Simulation summary

r2SCAN predicts that vacancy-mediated Y diffusion in Al$_3$Sc (Pm$\bar{3}$m) (starting from Y on Al's site and a vacancy of Al, whose lowest pair has Y moved to Sc's site) (remark: not checked against measurements; activation energies built on it missed their lab check) has an activation energy for migration in three dimensions of 1.76 eV and an energy of the highest solute–vacancy exchange transition state above the lowest-energy solute–vacancy pair of 1.76 eV.
RPBE gives diffusion of the pair of substitutional B and a vacancy on Si sites along the (211) twin boundary in C11b MoSi2 (remark: not checked against measurements; may depend on the cell's width) a migration activation energy E$_a$,m parallel to [1$\bar{2}$0] of 1.51 eV, a migration activation energy E$_a$,m parallel to [21$\bar{5}$] of 1.51 eV and a minimum migration barrier over directions, relative to the bulk value of 0.95 eV.
PBEsol gives diffusion of the interstitial Cl along the (11$\bar{2}$2) twin boundary in WC-type TaN (remark: not checked against measurements) a migration activation energy E$_a$,m parallel to [1$\bar{1}$00] of 3.27 eV and a migration activation energy E$_a$,m parallel to [11$\bar{2}$$\bar{3}$] of 0.46 eV.
r2SCAN predicts that Ru diffusion via vacancies in Ru$_2$Al$_3$ (I4/mmm) (self-diffusion) (remark: not checked against measurements; activation energies built on it missed their lab check) has an E$_m$ in the (001) plane of 3.10 eV and an upper bound on the migration barrier for three-dimensional diffusion of 6.72 eV.
RPBE on r²SCAN geometries gives vacancy-mediated Sc diffusion in W$_2$C (P$\bar{3}$1m) (on W's site, paired with a vacancy of W) (remark: not checked against measurements; activation energies built on it missed their lab check) an E$_m$ in the (001) plane of 3.14 eV, an upper bound on the migration barrier for three-dimensional diffusion of 3.23 eV and an energy of the highest solute–vacancy exchange transition state above the lowest-energy solute–vacancy pair of 2.26 eV.
optB86b-vdW on r²SCAN geometries gives vacancy-mediated Sc diffusion in ZrSi$_2$ (Cmcm) (on Zr's site, paired with a vacancy of Zr, axes c < a < b) (remark: not checked against measurements; activation energies built on it missed their lab check) an energy barrier for migration parallel to [100] of 5.07 eV, an upper-bound migration barrier for diffusion in the (010) plane of 5.08 eV, an upper bound on the migration barrier for three-dimensional diffusion of 5.49 eV and an energy of the highest solute–vacancy exchange transition state above the lowest-energy solute–vacancy pair of 5.03 eV.
RPBE on r²SCAN geometries predicts that Ca migration by the vacancy mechanism in Zr (P63/mmc) (on Zr's site, paired with a vacancy of Zr) (remark: not checked against measurements) has an activation energy for migration in three dimensions of 0.76 eV, an energy of the highest solute–vacancy exchange transition state above the lowest-energy solute–vacancy pair of 0.22 eV and an E$_b$(solute–vacancy), with E$_b$ > 0 for attraction of 0.25 eV.
r2SCAN predicts that diffusion of the N$_{O}$-V$_{O}$ complex in bixbyite Y$_2$O$_3$ (path: the lowest for long-range travel, charge -1) (remark: not checked against measurements) has a migration energy ΔE$_m$ of 2.10 eV.
PBEsol on r²SCAN geometries predicts that vacancy-mediated Sn diffusion in RuTi (Pm$\bar{3}$m) (on Ti's site, paired with a vacancy of Ti) (remark: not checked against measurements; an upper bound; activation energies built on it missed their lab check) has an activation energy for migration in three dimensions of 2.68 eV and an energy of the highest solute–vacancy exchange transition state above the lowest-energy solute–vacancy pair of 2.59 eV.
optB86b-vdW on r²SCAN geometries predicts that vacancy-mediated Re diffusion in RuAl (Pm$\bar{3}$m) (on Al's site, paired with a vacancy of Al) (remark: not checked against measurements; activation energies built on it missed their lab check) has an activation energy for migration in three dimensions of 4.51 eV and an energy of the highest solute–vacancy exchange transition state above the lowest-energy solute–vacancy pair of 4.51 eV.
RPBE gives diffusion of the pair of substitutional W and a vacancy on Ni sites along the Σ5 (310)[001] symmetric tilt grain boundary in CsCl-type NiAl (remark: not checked against measurements; a path might leave an antisite behind; a lower path may exist) a migration activation energy E$_a$,m parallel to [1$\bar{3}$0] of 3.55 eV, a minimum migration barrier over directions, relative to the bulk value of -0.17 eV and a migration barrier in the easiest direction minus the bulk's, plus the segregation energy of -1.20 eV.
r2SCAN predicts that diffusion of the Cu self-interstitial along the coincidence interface of Al-terminated θ-CuAl2(001) with N-terminated WC-type TaN(0001) (matched at 3:15 surface cells, rotated by 15°, TaN strained by 0.1% and -3.7%) (remark: this method missed its lab check; an idealized interface) has a migration activation energy E$_a$,m parallel to [010] of 1.26 eV, a migration activation energy E$_a$,m parallel to [$\bar{1}$00] of 1.26 eV, a minimum migration barrier over directions, relative to the bulk value of 0.52 eV and a migration barrier in the easiest direction minus the bulk's, plus the segregation energy of -0.76 eV.
PBEsol predicts that diffusion of the Si self-interstitial in bulk Pnma NiSi (remark: the same calculation in r2SCAN missed its lab check; the defect's lowest form includes an antisite, and might come apart) has an activation barrier for migration of 1.13 eV.
RPBE on r²SCAN geometries gives vacancy-mediated Ti diffusion in ZrB$_2$ (P6/mmm) (on Zr's site, paired with a vacancy of Zr) (remark: not checked against measurements; activation energies built on it missed their lab check) an E$_m$ in the (001) plane of 5.66 eV, an upper bound on the migration barrier for three-dimensional diffusion of 7.88 eV and an energy of the highest solute–vacancy exchange transition state above the lowest-energy solute–vacancy pair of 5.13 eV.
HSE06 gives Cr hopping between interstitial positions in α-BeO (path: the lowest for long-range travel within one plane, charge +3) (remark: not checked against measurements) a migration energy ΔE$_m$ of 2.11 eV.
PBEsol on r²SCAN geometries gives vacancy-mediated Sn diffusion in W (Pm$\bar{3}$n) (on W's site, paired with a vacancy of W) (remark: not checked against measurements) an activation energy for migration in three dimensions of 3.32 eV, an energy of the highest solute–vacancy exchange transition state above the lowest-energy solute–vacancy pair of 1.39 eV and an E$_b$(solute–vacancy), with E$_b$ > 0 for attraction of 0.89 eV.
PBEsol on r²SCAN geometries gives Nb hopping between interstitial positions in NiSi$_2$ (Fm$\bar{3}$m) (remark: not checked against measurements; a lower path may be missing) an activation energy for migration in three dimensions of 5.30 eV and a transition-state solution energy of Nb, highest saddle, vs. elemental bulk Nb of 5.22 eV.
r2SCAN gives diffusion of the interstitial O along the coincidence interface of RuAl(110) with Ta-terminated WC-type TaN(0001) (matched at 6:10 surface cells, rotated by 24.7°, TaN strained by 1.6% and -0.5%) (remark: this method missed its lab check; an idealized interface) a migration activation energy E$_a$,m parallel to [001] of 1.76 eV, a migration activation energy E$_a$,m parallel to [1$\bar{1}$0] of 1.89 eV, a minimum migration barrier over directions, relative to the bulk value of 0.16 eV and a migration barrier in the easiest direction minus the bulk's, plus the segregation energy of -1.54 eV.
r2SCAN predicts that Ta migration by the vacancy mechanism in Ni3Si (Pm-3m) (on Ni's site, paired with a vacancy of Ni) (remark: not checked against measurements; an upper bound; activation energies built on it missed their lab check) has an activation energy for migration in three dimensions of 1.10 eV and an energy of the highest solute–vacancy exchange transition state above the lowest-energy solute–vacancy pair of 0.49 eV.
PBEsol on r²SCAN geometries gives vacancy-mediated Y diffusion in Mo (Im$\bar{3}$m) (on Mo's site, paired with a vacancy of Mo) (remark: not checked against measurements) an activation energy for migration in three dimensions of 1.58 eV, an energy of the highest solute–vacancy exchange transition state above the lowest-energy solute–vacancy pair of 0.31 eV and an E$_b$(solute–vacancy), with E$_b$ > 0 for attraction of 0.55 eV.
PBEsol on r²SCAN geometries predicts that vacancy-mediated Si diffusion in Mo$_3$Al (Pm$\bar{3}$n) (starting from Si on Mo's site and a vacancy of Mo, whose lowest pair has Si moved to Al's site) (remark: not checked against measurements; an upper bound; activation energies built on it missed their lab check) has an activation energy for migration in three dimensions of 2.97 eV and an energy of the highest solute–vacancy exchange transition state above the lowest-energy solute–vacancy pair of 2.16 eV.
RPBE gives diffusion of the W$_{Co}$-V$_{Co}$ complex in α-Co (path: the lowest for long-range travel) a migration energy ΔE$_m$ of 0.81 eV.
RPBE on r²SCAN geometries predicts that vacancy-mediated Bi diffusion in CuAl$_2$ (I4/mcm) (on Al's site, paired with a vacancy of Al) (remark: not checked against measurements; an upper bound; activation energies built on it missed their lab check) has an energy barrier for migration parallel to [001] of 1.07 eV, an upper-bound migration barrier for diffusion in the (110) plane of 1.14 eV, an upper bound on the migration barrier for three-dimensional diffusion of 1.22 eV and an energy of the highest solute–vacancy exchange transition state above the lowest-energy solute–vacancy pair of 0.81 eV.
r2SCAN predicts that vacancy-mediated Na diffusion in Hf (P6$_3$/mmc) (on Hf's site, paired with a vacancy of Hf) (remark: not checked against measurements) has an activation energy for migration in three dimensions of 1.13 eV, an energy of the highest solute–vacancy exchange transition state above the lowest-energy solute–vacancy pair of 0.41 eV and an E$_b$(solute–vacancy), with E$_b$ > 0 for attraction of 0.20 eV.
r2SCAN predicts that vacancy-mediated Sn diffusion in NbC (Fm$\bar{3}$m) (on Nb's site, paired with a vacancy of Nb) (remark: not checked against measurements; an upper bound; activation energies built on it missed their lab check) has an activation energy for migration in three dimensions of 4.72 eV and an energy of the highest solute–vacancy exchange transition state above the lowest-energy solute–vacancy pair of 1.76 eV.
r2SCAN gives Hf migration by the vacancy mechanism in TiC (Fm-3m) (on Ti's site, paired with a vacancy of Ti) (remark: not checked against measurements; a lower path may be missing; activation energies built on it missed their lab check) an activation energy for migration in three dimensions of 5.91 eV and an energy of the highest solute–vacancy exchange transition state above the lowest-energy solute–vacancy pair of 5.91 eV.
PBEsol on r²SCAN geometries gives vacancy-mediated Sn diffusion in PtAl$_2$ (Fm$\bar{3}$m) (on Al's site, paired with a vacancy of Al) (remark: not checked against measurements; activation energies built on it missed their lab check) an activation energy for migration in three dimensions of 1.02 eV and an energy of the highest solute–vacancy exchange transition state above the lowest-energy solute–vacancy pair of 1.02 eV.
HSE06 predicts that diffusion of the Ca$_{In}$-V$_{In}$ complex in zincblende InP (F$\bar{4}$3m) (path: the lowest for long-range travel, charge -4) (remark: the pair may not be bound) has a migration energy ΔE$_m$ of 1.79 eV.
RPBE gives the Ti atom adsorbed on Si-terminated C49-TiSi$_2$(021) (top atoms shifted to the lowest form found in the cut's own cell) (remark: the same calculation in r2SCAN missed its lab check on pure metals' adatoms; a lower path may exist; may not be converged with the cell's size; uses lower magnetic states in which it wasn't relaxed) a barrier height for migration along the [100] direction of 1.07 eV, a sum of formation and migration energies for diffusion along [100], stoichiometric composition at 300 °C of 2.57 eV and a diffusion barrier along [100] measured from the lowest-energy metastable state on the pathway of 0.75 eV.
r2SCAN predicts that diffusion of the pair of substitutional Cu and a vacancy on Ti sites along the Σ5 (210)[001] symmetric tilt grain boundary in rock-salt TiN (remark: not checked against measurements; may depend on the cell's width) has a migration activation energy E$_a$,m parallel to [1$\bar{2}$0] of 3.26 eV, a minimum migration barrier over directions, relative to the bulk value of -0.08 eV and a migration barrier in the easiest direction minus the bulk's, plus the segregation energy of -1.27 eV.
r2SCAN predicts that vacancy-mediated Ga diffusion in Ti$_2$N (P4$_2$/mnm) (on Ti's site, paired with a vacancy of Ti) (remark: not checked against measurements; activation energies built on it missed their lab check) has an energy barrier for migration parallel to [001] of 2.39 eV, an upper bound on the migration barrier for three-dimensional diffusion of 2.50 eV and an energy of the highest solute–vacancy exchange transition state above the lowest-energy solute–vacancy pair of 2.39 eV.
DD-r²SCAN gives B hopping between interstitial positions in zircon (ZrSiO$_4$) (path: the lowest for long-range travel, charge -1) (remark: not checked against measurements) a migration energy ΔE$_m$ of 1.29 eV.